Simulation summary

r2SCAN+rVV10 gives the Re(0001)/Zr-terminated CaZrO3(010) interface a spacing of 1.82 Å.
r2SCAN+rVV10 gives the Ir(001)/TiO2-terminated BaTiO3(001) interface a spacing of 1.80 Å.
r2SCAN+rVV10 predicts that the W(110)/SrMoO3(110) interface has a spacing of 1.51 Å.
r2SCAN+rVV10 gives the Pt(001)/layered boron nitride-type BN(0001) interface a spacing of 3.13 Å.